DFT results

When hexagonal MgGeS₂ (space group P6₃mc) is calculated with rVV10, the energy of formation is -0.89 eV per atom. When monoclinic Al₂Ca₃As₄ (space group C2/c) is calculated with DFT (LDA) (remark: doubtful: it includes the strain energy of another functional's geometry), the energy of formation is -0.99 eV per atom. When orthorhombic Ga₂Al₂NbZr (space group Imm2) is calculated with DFT (LDA), the energy of formation is -0.44 eV per atom. We ran LAK on rhombohedral YSbO₃ (space group R3m) and found that its energy of formation is -2.72 eV per atom.